{"formula": "ScIr(BO3)2", "sg": "R-3", "xc": "r2SCAN", "formation energy [eV/atom]": -2.42}
{"formula": "KBaPb2Hf2TiTaS12", "sg": "P-1", "xc": "r2SCAN", "formation energy [eV/atom]": -1.48}
{"formula": "stannite Cu2HgSiTe4", "sg": "I-42m", "xc": "HSE06", "formation energy [eV/atom]": -0.24}
{"formula": "CaAl2S3", "sg": "C2/m", "xc": "r2SCAN", "formation energy [eV/atom]": -1.42}
{"formula": "CsGeH3", "sg": "P2_1/m", "xc": "r2SCAN+rVV10", "formation energy [eV/atom]": -0.22}
{"formula": "ZnTiN2", "sg": "I-42d", "xc": "HSE06", "formation energy [eV/atom]": -0.95}
{"formula": "Ta4Ag7Al29", "sg": "P4/mmm", "xc": "r2SCAN", "formation energy [eV/atom]": -0.04}
{"formula": "Ge18Si5", "sg": "I-43m", "xc": "r2SCAN", "formation energy [eV/atom]": 0.10}
{"formula": "Nb3Bi2", "sg": "R-3m", "xc": "r2SCAN", "formation energy [eV/atom]": 0.01}
{"formula": "SrC3Br", "sg": "P-3m1", "xc": "r2SCAN", "formation energy [eV/atom]": -0.76}
{"formula": "Rb4Au3Cl", "sg": "Im-3m", "xc": "r2SCAN", "formation energy [eV/atom]": -0.75}
{"formula": "YMn2Si2", "sg": "I4/mmm", "xc": "r2SCAN", "formation energy [eV/atom]": -0.63}
{"formula": "RuOsSi4", "sg": "Cmce", "xc": "r2SCAN", "formation energy [eV/atom]": -0.52}
{"formula": "Zn2GaPN4", "sg": "Pmn21", "xc": "HSE06", "formation energy [eV/atom]": -0.50}
{"formula": "ordered AlAs0.5P0.5", "sg": "I-42d", "xc": "HSE06+D3", "formation energy [eV/atom]": -0.61}
{"formula": "Ta6Te5", "sg": "Cmcm", "xc": "rev-vdW-DF2", "formation energy [eV/atom]": -0.23}